Simulation summary

| Compound | Space group | Functional | Result |
|---|---|---|---|
| YMgGa6 | P4/mmm, tetragonal | r²SCAN | Vzz(Y) 1.83 ×10²¹ V/m²; EFG asymmetry (Y) 0.00; Vzz(Mg) 0.05 ×10²¹ V/m²; EFG asymmetry (Mg) 0.00; Mg NQCC (absolute value) 0.243 MHz; frequency of the uppermost Mg NQR line 0.073 MHz |
| TlAg2F6 | P21/c, monoclinic | r²SCAN | Vzz(Tl) 18.0 ×10²¹ V/m²; EFG asymmetry (Tl) 0.69; Vzz(Ag) -9.26 ×10²¹ V/m²; EFG asymmetry (Ag) 0.57 |
| Sr3Pd2Sn2 | Pbcm, orthorhombic | r²SCAN | Vzz(Pd) 13.9 ×10²¹ V/m²; EFG asymmetry (Pd) 0.36; Pd NQCC (absolute value) 221 MHz; frequency of the uppermost Pd NQR line 64.8 MHz |
| Cs2TlCd2Cl7 | I4/mmm, tetragonal | r²SCAN+rVV10 | Vzz(Cd) -2.63 ×10²¹ V/m²; EFG asymmetry (Cd) 0.00 |
| Rb2HgPoS | P21/m, monoclinic | r²SCAN+rVV10 | Vzz(Po) -72.0 ×10²¹ V/m²; EFG asymmetry (Po) 0.90; Vzz(S) 15.1 ×10²¹ V/m²; EFG asymmetry (S) 0.26; S NQCC (absolute value) 25.3 MHz; frequency of the uppermost S NQR line 12.8 MHz |
| YMg2CuAu4 | R-3m | r²SCAN | Vzz(Cu) 0.39 ×10²¹ V/m²; EFG asymmetry (Cu) 0.00; Cu NQCC (absolute value) 2.07 MHz; frequency of the uppermost Cu NQR line 1.04 MHz |
| Ba2Au7Sb | P-4m2, tetragonal | r²SCAN | Vzz(Ba) 3.42 ×10²¹ V/m²; EFG asymmetry (Ba) 0.29; Ba NQCC (absolute value) 19.5 MHz; frequency of the uppermost Ba NQR line 9.88 MHz; Vzz(Sb) -22.9 ×10²¹ V/m²; EFG asymmetry (Sb) 0.00 |
| alpha-PbO2-type MnF2 | - | r²SCAN+U | Vzz(Mn) -1.31 ×10²¹ V/m²; EFG asymmetry (Mn) 0.05; Mn NQCC (absolute value) 10.4 MHz; frequency of the uppermost Mn NQR line 3.13 MHz; Vzz(F) -5.44 ×10²¹ V/m²; EFG asymmetry (F) 0.54 |
| CeTcIrSi2 | I-4m2 | r²SCAN | Vzz(Tc) 5.46 ×10²¹ V/m²; EFG asymmetry (Tc) 0.00; Tc NQCC (absolute value) 17.0 MHz; frequency of the uppermost Tc NQR line 2.84 MHz; Vzz(Si) 2.29 ×10²¹ V/m²; EFG asymmetry (Si) 0.88 |
| Sr2ZnUS5 | Cmc21, orthorhombic | r²SCAN | Vzz(Zn) 6.28 ×10²¹ V/m²; EFG asymmetry (Zn) 0.68; Zn NQCC (absolute value) 18.5 MHz; frequency of the uppermost Zn NQR line 5.17 MHz |
| Ba4PdP | P2/m, monoclinic | r²SCAN+rVV10 | Vzz(P) 0.67 ×10²¹ V/m²; EFG asymmetry (P) 0.87 |
| Sc2Cr4Zn3C3 | C2/c, monoclinic | r²SCAN | Vzz(Sc) 2.11 ×10²¹ V/m²; EFG asymmetry (Sc) 0.60; Sc NQCC (absolute value) 11.2 MHz; frequency of the uppermost Sc NQR line 2.31 MHz |